Computed values

Ba2CaMoO6 (110) (space group Fm-3m, #225), film 11.8 angstroms in thickness | PET-OMAD-S (machine-learned potential) | surface energy γ 0.92 J/m²
Ga2AlAsSb2 (11-20) (space group P3m1, #156), film 8.5 angstroms in thickness | SCAN (remark: doubtful: it includes the strain energy of another functional's geometry) | surface energy γ 0.58 J/m²
Mg3Cd3S3Te2Se (10-10) (space group P31m, #157), film 19.5 angstroms in thickness | PBE | surface energy γ 0.24 J/m²
TiNbC2 (space group R-3m), (11-20) surface, 4.6 Å film | PBEsol | surface energy γ 3.82 J/m²
corundum-type In2S3 (0001), film 11.9 angstroms in thickness | PBEsol (remark: doubtful: it includes the strain energy of another functional's geometry) | surface energy γ 0.20 J/m²
TaTiSi4 (space group F222), (110) surface, 4.1 Å film | PBEsol | surface energy γ 2.18 J/m²
IrCoNiSi6 (100) (space group Imm2, #44), film 3.8 angstroms in thickness | PBE (remark: doubtful: it includes the strain energy of another functional's geometry) | surface energy γ 1.51 J/m²
rutile ZnF2 (space group P42/mnm), (001) surface, 6.3 Å film | PBEsol | surface energy γ 0.66 J/m²
NiAs-type CrSb (11-20), film 8.0 angstroms in thickness | PBE | surface energy γ 1.02 J/m²
L10 NiFe (space group P4/mmm), (110) surface, 5.2 Å film | PBE (remark: doubtful: it includes the strain energy of another functional's geometry) | surface energy γ 2.58 J/m²
SnGeSTe (space group R3m), (11-20) surface, 4.1 Å film | PBEsol | surface energy γ 0.25 J/m²
AuTeI (space group P21/c), (001) surface, 14.3 Å film | PBE (remark: doubtful: it includes the strain energy of another functional's geometry) | surface energy γ 0.18 J/m²
L11 CuNi (11-20), film 8.7 angstroms in thickness | EAM (force field) | surface energy γ 2.78 J/m²
SnS2 (space group Fd-3m), (001) surface, 10.6 Å film | PBE | surface energy γ 0.29 J/m²
B2 TiRu (110), film 13.1 angstroms in thickness | PBE | surface energy γ 2.57 J/m²
rhombohedral Ni3C (10-10), film 5.2 angstroms in thickness | PBEsol | surface energy γ 2.47 J/m²
PdNi2 (10-10) (space group P-3m1, #164), film 4.6 angstroms in thickness | PBE (remark: doubtful) | surface energy γ 1.80 J/m²
ordered Sr0.5Ba0.5H2 (101) (space group P4/mmm, #123), film 14.1 angstroms in thickness | PBEsol (remark: doubtful: it includes the strain energy of another functional's geometry) | surface energy γ 0.31 J/m²
Co2PtAl (110) (space group Pmmm, #47), film 6.4 angstroms in thickness | PBEsol | surface energy γ 1.82 J/m²
ordered In0.8Ga0.2P (100) (space group Imm2, #44), film 8.2 angstroms in thickness | r²SCAN (remark: doubtful: it includes the strain energy of another functional's geometry) | surface energy γ 0.73 J/m²
scheelite-type ZrGeO4 (001), film 7.9 angstroms in thickness | MACE-MPA-0 (machine-learned potential) | surface energy γ 0.89 J/m²
Co (space group Fm-3m), (111) surface, 6.0 Å film | PBEsol | surface energy γ 2.52 J/m²; vs observed: Co (Fm-3m): mean surface energy 1.95 J/m² (solid at melting point)
rock salt TiN (110), film 8.9 angstroms in thickness | PW91 (remark: doubtful: it includes the strain energy of another functional's geometry) | surface energy γ 2.61 J/m²
In2GaAs3 (100) (space group Imm2, #44), film 4.3 angstroms in thickness | PBE | surface energy γ 0.37 J/m²
TiTaAl4 (space group Amm2), (010) surface, 7.7 Å film | r²SCAN (remark: doubtful: it includes the strain energy of another functional's geometry) | surface energy γ 1.92 J/m²
Li2RhPtGa4 (10-10) (space group R-3m, #166), film 3.8 angstroms in thickness | PET-MAD-S 1.6 (machine-learned potential) | surface energy γ 1.04 J/m²
Si2CGe (space group R3m), (11-20) surface, 5.0 Å film | PBEsol (remark: doubtful: the cells may differ in a second way, such as a distortion that only some of them made, so their differences needn't come from the stated change) | surface energy γ 0.83 J/m²
ordered Na0.5Li0.5O2 (110) (space group P2/m, #10), film 10.2 angstroms in thickness | PBEsol | surface energy γ 0.22 J/m²
MnPdGe (10-10) (space group P-62m, #189), film 4.0 angstroms in thickness | PBE (remark: doubtful: it includes the strain energy of another functional's geometry) | surface energy γ 1.12 J/m²
MnFe2 (0001) (space group P-3m1, #164), film 4.9 angstroms in thickness | MEAM (force field) | surface energy γ 2.03 J/m²
SrB6 (110) (space group Pm-3m, #221), film 14.8 angstroms in thickness | PET-MAD-S 1.6 (machine-learned potential) | surface energy γ 3.25 J/m²
chalcopyrite CdGeAs2 (110), film 12.6 angstroms in thickness | PBEsol | surface energy γ 0.57 J/m²